Simulation summary

F6 Sn1 Sr2 (P-1, No. 2)
functional: PET-MAD corrected by r2SCAN+rVV10, by classical dynamics
activation energy of F's diffusion in the perfect crystal, in dynamics under a potential corrected by DFT: 0.30 eV
log10 of F's tracer diffusion coefficient (or its upper limit) at 800 K in the perfect crystal, in dynamics under a potential corrected by DFT: -5.30 cm²/s
log ionic conductivity of F (or its upper limit) at 800 K in the perfect crystal: 0.05 log₁₀ of S/cm

Cl2 F8 Ra5 (I4/mmm, No. 139)
functional: PET-MAD corrected by r2SCAN, by classical dynamics
activation energy of F's diffusion in the perfect crystal, in dynamics under a potential corrected by DFT: 1.72 eV